Calculated properties

Q: What does HSE06 give for V_O–H complex near the a-Al2O3/a-InGa3Zn2O8 interface (0.7 Å deep in a-Al2O3, measured from interface 1) (remark: one site in one model; a lower structure may be missing; the passivant doesn't stay bonded at the defect; includes a wider rearrangement of the stack; not checked against measurements)?
A: The binding energy with respect to atomic H (positive = exothermic binding) at E_F = E_V of amorphous InGa3Zn2O8 is 6.00 eV, the dissociation energy for release of a free H atom, E_F at midgap of a-InGa3Zn2O8 is 4.57 eV and the binding energy with respect to atomic H (positive = exothermic binding) at E_F = E_C of amorphous InGa3Zn2O8 is 3.14 eV.

Task: estimate the B2GP-PLYP-D3(BJ)//ωB97X-D3(BJ) result for gaseous LaCl2(SH) (name: dichloro(sulfanyl)lanthanum) (remark: not checked against measurements).
Answer: VIE 9.75 eV, IE_ad 8.91 eV, electron affinity at the fixed neutral geometry 1.29 eV, adiabatic EA 1.40 eV and first VDE of the corresponding monoanion 1.48 eV

Q: What does r²SCAN-D4//ωB97X-D3(BJ) give for the gas-phase dissociation SnCl4(PMe3) → SnCl3(PMe3) + Cl (remark: not checked against measurements)?
A: The bond strength (BDE, 0 K) is 3.31 eV.

Task: estimate the DD-PBE0 on HSE06 geometries result for nitrogen at an interstitial site (N_i) in monoclinic hafnium oxide (charge +2, spin 1/2, about C1 symmetry, nucleus: O with 1 N at 1.35 Å and 3 Hf at 2.21 to 2.43 Å, 1.35 Å from the atom with the most spin).
Answer: ¹⁷O A_iso -16.0 MHz, b(¹⁷O) in A∥ = a + 2b -26.4 MHz, ¹⁷O quadrupole coupling constant -11.4 MHz and Voronoi spin population of the atom 0.139 electrons

Task: estimate the HSE06-D3(BJ)//r²SCAN+rVV10 result for the reaction O-[C6H11]* + MoCl5 → O-MoCl4* + [C6H11]Cl at a full inhibitor layer of 3-hexyne (bound by hexyne + H* → C6H11*; 2.7 per nm²) on amorphous MoO3 with 4.1 OH per nm² (a model of molybdenum's native oxide) (1.46 nm² cell) (remark: not checked against measurements; a structure isn't fully relaxed; from a constrained structure, not a true saddle; one patch of a glass that a learned potential made).
Answer: transition-state energy relative to the separated reactants 2.08 eV and activation energy E_a referenced to the adsorbed state 2.77 eV

Q: What does DD-PBE0 give for an O vacancy holding two H in amorphous In-Ga-Zn oxide (In:Ga:Zn = 5:1:6) (mean over sites, Fermi level at the conduction band minimum, against ½O2 and ½H2) (remark: a learned potential made the glass; not checked against measurements)?
A: The formation energy of the defect in the +2 charge state is 2.39 eV.

Task: estimate the a collision-limit estimate on ωB97M(2)//PBE0-D3(BJ) result for the gas-phase reaction [GaH2(OMe)]2 → 2 GaH2(OMe) (remark: not checked against measurements).
Answer: upper bound on log10(k∞/s⁻¹) at 200 °C -1.6, upper bound on log10(k∞/s⁻¹) at 300 °C 2.1 and upper bound on log10(k∞/s⁻¹) at 400 °C 4.6

Task: estimate the RPBE//rev-vdW-DF2 result for SiCl3CH3* on Si-terminated TaSi2(10-12) (remark: the same calculation in rev-vdW-DF2 missed its lab check).
Answer: adsorption energy ΔE_ads (exothermic negative) 0.21 eV and formation energy w.r.t. CH4(g) + SiH4(g) + HCl(g) + H2(g) -1.75 eV

Task: estimate the r²SCAN+rVV10 result for wz-ZnO with a cation-site Cd concentration of 25% ((0001) layer biaxially strained by -1%, one Zn36Cd12O48 quasirandom cell, no configurational averaging) (remark: not checked against measurements).
Answer: low-frequency dielectric constant for E ⊥ c, clamped cell 9.59 and ε_zz (static, z ∥ c) at constant strain 10.36

Task: estimate the ωB97M-V//ωB97X-D3(BJ) result for gaseous ZnMe(OCH2CF3) (name: methyl(2,2,2-trifluoroethoxo)zinc).
Answer: contribution of zinc 4s atomic orbitals to the molecular orbital holding the excess electron in the relaxed anion 44 %, contribution of carbon 2p atomic orbitals to the molecular orbital holding the excess electron in the relaxed anion 12 %, contribution of carbon 2s atomic orbitals to the molecular orbital holding the excess electron in the relaxed anion 5 %, contribution of oxygen 2p atomic orbitals to the molecular orbital holding the excess electron in the relaxed anion 5 %, proportion of the additional electron's orbital in the relaxed negative ion not described by the free atoms' occupied shells 31 % and root-mean-square radius of the excess electron's orbital at the optimized anion geometry 2.4 Å

Task: estimate the RPBE on rescaled r²SCAN geometries result for interstitial H in Os (P63/mmc) (most stable site, H next to 6 Os, H taken from H2 gas).
Answer: solution energy E_sol excluding zero-point energy 1.03 eV and ΔE_sol (with r2SCAN ZPE correction) 1.06 eV

Task: estimate the ωB97M-V//ωB97X-D3(BJ) result for gaseous BCl2Br (name: bromodichloroborane).
Answer: contribution of boron 2p atomic orbitals to the molecular orbital holding the excess electron in the relaxed anion 38 %, contribution of boron 2s atomic orbitals to the molecular orbital holding the excess electron in the relaxed anion 18 %, contribution of chlorine 3p atomic orbitals to the molecular orbital holding the excess electron in the relaxed anion 18 %, contribution of bromine 4p atomic orbitals to the molecular orbital holding the excess electron in the relaxed anion 10 %, proportion of the additional electron's orbital in the relaxed negative ion not described by the free atoms' occupied shells 15 % and root-mean-square radius of the excess electron's orbital at the optimized anion geometry 1.9 Å

Q: What does r²SCAN ΔSCF on r²SCAN+rVV10 geometries give for a surface N atom (bonded to 3 H and Al; accepting an H bond from N, donating an H bond to F, donating 2 H bonds to N; level with the adsorbate-free surface's top heavy atom) beside reacted HF (split into F (on Al) and H (on N)) on AlN(0001), with NH2 on three in four of the top Al atoms and NH3 on the rest (coverage 1.00 per nm²) (remark: its lab check passed, but had no case like this; the slab has an unscreened polarization field; other products may be lower)?
A: The N 1s XPS shift due to final-state effects, measured from the substrate's own peak is 1.30 eV.

Task: estimate the rev-vdW-DF2//r²SCAN+rVV10 result for Hf(NO3)4 adsorbed on a full inhibitor layer of acetic acid (bound by AcOH → C2H3O2* + ½ H2; 6.7 per nm²) on bare Cu(111) (1.48 nm² cell) (remark: not checked against measurements; the adsorbed precursor has a lower state, perhaps behind a barrier).
Answer: molecular ΔE_ads (negative for binding) -0.58 eV

Task: estimate the PBE0-D3(BJ)//ωB97X-D3(BJ) result for CBrI2⁺ formation from gas-phase CFBrI2 (e⁻ + CFBrI2 → CBrI2⁺ + F + 2e⁻).
Answer: 0 K thermochemical threshold energy 11.73 eV

Q: What does HSE06 on r²SCAN geometries give for a Ga atom (bonded to 5 O; to 4 O without the defect; 3.21 Å from the defect) at an O vacancy holding one H (charge -1; as H on metal; the missing O was bonded to 1 In, 1 Ga and 1 Zn; nearest metals In at 1.5 Å, Ga at 1.6 Å, Ga at 2.6 Å, Ga at 3.5 Å and Ga at 3.6 Å) in InGaZnO4 in the amorphous phase (remark: such values missed their lab check; a learned potential made the glass; the structure isn't a minimum in HSE06; metals trap two of the electrons, and in HSE06 such forms are almost never as stable as charge +1)?
A: The quadrupole interaction constant C_Q of the ⁷¹Ga nucleus is 13.1 MHz.

Task: estimate the rev-vdW-DF2 on r²SCAN+rVV10 geometries result for single Hf atom on freestanding pristine monolayer MoTe2 in the 1H phase (remark: not checked against measurements; the top is a crossing of two electronic states; assumes that the spin changes freely).
Answer: out-of-plane migration barrier through the layer, starting at the deepest site 3.92 eV

Q: What does r²SCAN+rVV10//rev-vdW-DF2 give for dissociation of adsorbed WI4 into WI3* and I* on Si-terminated t-WSi2(112) (tetragonal) (remark: this method puts whole depositions too far uphill; the surface itself rearranges)?
A: The reaction energy for separately adsorbed reactants and products is -2.02 eV.

Task: estimate the PBEsol on HSE06 geometries result for F on O's site in HfSiO4 (I41/amd) (charge 0, spin 1/2, about Cs symmetry, nucleus: Si with 3 O at 1.61 to 1.62 Å and 1 Si at 2.66 Å, with the most spin) (remark: this charge is never the stable one; the isotropic part lacks core polarization).
Answer: ²⁹Si isotropic hyperfine coupling constant -770 MHz and anisotropic ²⁹Si hyperfine constant b (A∥ = a + 2b) -43.9 MHz

Q: What does ωB97X-D3(BJ) give for the transition state of the gas-phase ligand exchange Ir(acac)(CO)2 + AlCl3 → IrCl(CO)2 + Al(acac)Cl2 (singlet path, step 2 of 2; acac: acetylacetonate)?
A: The Al-O bond distance (bond that forms during the reaction) is 1.83 Å and the Al-O Mayer bond order (bond formed by the reaction) is 1.40.

Q: What does r²SCAN give for the C11b MoSi2 (-1 1 -8)/(7 1 2) 65° asymmetric grain boundary?
A: The largest interstitial void radius (void center to nearest nucleus) is 2.24 Å.

Task: estimate the RPBE-D3//r²SCAN+rVV10 result for aniline adsorbed on amorphous SiO2 with 2.1 OSiMe3 and 2.1 OH per nm² (non-dissociative adsorption, θ = 0.69 nm⁻²) (remark: not checked against measurements; distant slab atoms move, so it may depend on the cell's size; one small patch, and a learned potential made the glass; the surface is metastable, as it has a lower form).
Answer: adsorbate binding energy E_b (more negative = stronger binding) -0.78 eV

Task: estimate the ωB97M-V//ωB97X-D3(BJ) result for the gas-phase dissociative ionization e⁻ + RhCp(CO)(PF3) → RhCp(PF3)⁺ + CO + 2 e⁻ (remark: not checked against measurements).
Answer: 0 K thermochemical threshold energy 9.00 eV

Task: estimate the r²SCAN+rVV10 result for the reaction Si-N + NH3 → Si-NH2 + H-N of one molecule with one Si-N bond in amorphous SiOCN with 11 at.% H (Si40O40N18C10H14 model) (single site picked for low TS energy, d(Si–N) = 1.8 Å, attacked Si coordination 1 O + 2 N + 1 C, leaving N coordination 3 Si, ∠Si–N–Si = 111° and 131° from that bond) (remark: barely checked against measurements; the glass is a bond-switching model; probably about 0.2 eV too low, to judge by coupled cluster on molecules).
Answer: energy of the transition state with respect to the separated reactants (free molecule and glass) 0.35 eV

Q: What does GGA-PBEsol give for (110) cleavage through a layer of substitutional Ge on Fe sites in iron (Im-3m) (Γ_Ge = 4.55 nm⁻² (1 per 4 primitive 2D cells), cell charge q = 0, cleavage between atomic planes spaced by 1.97 Å, pre-cleavage state with Ge in the host)?
A: The q_Bader(Ge) is -0.10 e, the nearest Ge–Fe separation is 2.415 Å, the local magnetic moment on Ge is 0.10 μB and the expansion perpendicular to the sheet is 0.06 Å.

Q: What does HSE06 on r²SCAN geometries give for an O atom (bonded to 4 In at 2.07 to 2.26 Å) in In2O3 in the amorphous phase (quenched sample no. 4, free of defects) (remark: such values missed their lab check; a learned potential made the glass)?
A: The oxygen-17 quadrupolar coupling C_Q is -1.95 MHz.

Task: estimate the r²SCAN result for In2O3 (Ia-3) at a substitutional Ti doping level of 1.9×10²¹/cm³ (6.25% of In positions) (neutral impurity under periodic boundary conditions, site surrounded by 6 O, site-symmetry group 2, cell held at the undoped r2SCAN lattice, without spin-orbit coupling) (remark: the same calculation in HSE06 missed its lab check; another form is close in energy, and other methods may prefer it).
Answer: calculated change in E_g on adding as many electrons to the undoped host in jellium -0.041 eV, increase in the absorption threshold energy on adding the same number of electrons to the undoped host in jellium 1.685 eV, conductivity effective mass of the undoped host with an equal electron concentration in jellium 0.462 mₑ and unscreened plasma frequency of the undoped host with the same number of electrons in a jellium background 2.39 eV

Q: What does scalar-relativistic r²SCAN give for the Mn–Ba pair (neutral atoms, isolated) (lowest-energy spin-unrestricted solution found) (remark: spin-contaminated, so the true ground state's may differ)?
A: The net number of unpaired spins at a separation of 0.4 Å is 1, the net number of unpaired spins at a separation of 2 Å is 3, the net number of unpaired spins at a separation of 2.2 Å is 3, the net number of unpaired spins at a separation of 2.4 Å is 3 and the net number of unpaired spins at a separation of 2.6 Å is 3.

Q: What does r²SCAN ΔSCF on r²SCAN+rVV10 geometries give for a surface O atom (bonded to H and 2 Al, and to Hf of the adsorbate; 0.1 Å above the adsorbate-free surface's top heavy atom) beside the adsorbed product of the step O-H* + O-HfCl3* → (O)2HfCl2* + HCl (earlier: HfCl4 binds at O-H and loses Cl as HCl) on α-Al2O3 (0001) (hydroxylated, bridging OH: 15.3 nm⁻²) (adsorbed at a surface density of 0.73 × 10¹⁴ per cm²) (remark: its lab check passed, but had no case like this; the product may have lower forms)?
A: The BE(O 1s) relative to E_vac of the surface prior to adsorption (single-line experimental calibration) is 536.31 eV, the XPS chemical shift of O 1s from the substrate component is 2.07 eV, the initial-state component of the O 1s binding energy shift with respect to the substrate line is 1.65 eV and the O 1s XPS shift due to final-state effects, measured from the substrate's own peak is 0.42 eV.

Task: estimate the PBE0-D3(BJ)//ωB97X-D3(BJ) result for the gas-phase ion-pair formation e⁻ + AlMe(OMe) → AlMe⁺ + OCH3⁻ + e⁻ (remark: not checked against measurements).
Answer: 0 K thermochemical threshold energy 9.59 eV

Q: What does BEEF-vdW on rescaled rev-vdW-DF2 geometries give for the N_Ir defect 3.8 Å below the Ir(100) surface (N does not stay on-site when relaxed) (remark: the same calculation in rev-vdW-DF2 missed its lab check on pure metals; the real surface reconstructs, unlike this one)?
A: The formation energy of substitutional N at the Ir site relative to NH3(g) − 3/2 H2(g) and Ir(s) is 4.73 eV.

Task: estimate the r²SCAN result for a substitutional aluminum impurity at the nitrogen site (Al_N) in dititanium nitride (P42/mnm) (chemical potentials bounded by the elemental phases or spontaneous vacancy formation, competing compounds not considered) (remark: not checked against measurements).
Answer: dissolution energy of Al from bulk Al (Ti-rich) 3.34 eV and dissolution energy of Al from bulk Al (N-rich) 7.75 eV